- HfO$_{2}$ in the amorphous state, reaction Hf-O + H2 → Hf-H + H-O of one molecule with one Hf-O bond, at one 1.91 Å bond picked for a low product, with the attacked Hf bonded to 6 O, and the leaving O to 2 Hf at an angle of 140° to the bond, in the product: r²SCAN+rVV10 (remark: a learned potential made the glass; the attacked bond doesn't fully break) net atomic charge on the attacked Hf (Bader) 2.60 e, atoms-in-molecules (AIM) net charge of the leaving oxygen -1.31 e, Bader effective charge of the attacking H atom from the molecule -0.56 e, q$_{Bader}$(transferred H) 0.67 e
- Hf$_{2}$Si$_{2}$O$_{5}$N$_{2}$ in the amorphous state, reaction Hf-O + HF → Hf-F + H-O of one molecule with one Hf-O bond, at one 1.96 Å bond picked for a low product, with the attacked Hf bonded to 6 O, and the leaving O to 2 Hf at an angle of 147° to the bond, in the product: r²SCAN+rVV10 (remark: a learned potential made the glass; other bonds change too; the molecule splits at another bond first; the attacked bond doesn't fully break) net atomic charge on the attacked Hf (Bader) 2.72 e, atoms-in-molecules (AIM) net charge of the leaving oxygen -1.32 e, Bader charge q of the F from the incoming molecule -0.77 e, q$_{Bader}$(transferred H) 0.65 e
- HfSiO$_{4}$ in the amorphous state, reaction Hf-O + H2O → Hf-OH + H-O of one molecule with one Hf-O bond, at one 2.24 Å bond picked as typical, with the attacked Hf bonded to 6 O, and the leaving O to 1 Si and 2 Hf at angles of 104° and 127° to the bond, with the molecule beside it, before it reacts: r²SCAN+rVV10 (remark: a learned potential made the glass; other bonds change too) net atomic charge on the attacked Hf (Bader) 2.67 e, atoms-in-molecules (AIM) net charge of the leaving oxygen -1.51 e, Bader charge q of the O from the incoming molecule -1.27 e, q$_{Bader}$(transferred H) 0.65 e
- HfAl$_{2}$O$_{5}$ in the amorphous state, reaction Hf-O + H2O → Hf-OH + H-O of one molecule with one Hf-O bond, at one 2 Å bond picked as typical, with the attacked Hf bonded to 7 O, and the leaving O to 1 Al and 2 Hf at angles of 103° and 121° to the bond, before the molecule comes: r²SCAN+rVV10 (remark: a learned potential made the glass) net atomic charge on the attacked Hf (Bader) 2.61 e, atoms-in-molecules (AIM) net charge of the leaving oxygen -1.42 e